{"compound": "rhombohedral BaHgSe2", "space_group": "R-3m", "method": "r2SCAN", "m_e* [mₑ]": 0.36}
{"compound": "monoclinic ordered Sn0.25Si0.75S2", "space_group": "C2", "method": "revPBE+D3(BJ)", "remark": "doubtful: it relaxed to a cell whose proportions differ from the given one's by over 8%", "m_e* [mₑ]": 0.39}
{"compound": "SnSiC2", "space_group": "P3m1", "system": "-1% uniaxial strain along [0001]", "method": "PBEsol", "m_e* [mₑ]": 0.39}
{"compound": "hexagonal Hf2N2S", "space_group": "P63/mmc", "system": "(0001) in-plane biaxial strain of -4.5%", "method": "RPBE", "m_e* [mₑ]": 0.39}
{"compound": "Ge3Si3N8", "space_group": "Pm", "system": "+2.4% biaxial strain in the (100) plane", "method": "PBE+D3", "m_e* [mₑ]": 0.34}
{"compound": "trigonal Cs4BiSbCl12", "space_group": "P-3m1", "method": "PBE", "remark": "doubtful: the gap is so narrow that the bands may be inverted", "m_e* [mₑ]": 1.61}
{"compound": "ordered W0.5Mo0.5Se2", "system": "two-dimensional structure, biaxial in-plane strain ε = +2%", "method": "r2SCAN", "m_e* [mₑ]": 0.37}
{"compound": "monoclinic TaNbO5", "space_group": "P2/m", "method": "PBEsol", "remark": "doubtful", "m_e* [mₑ]": 0.65}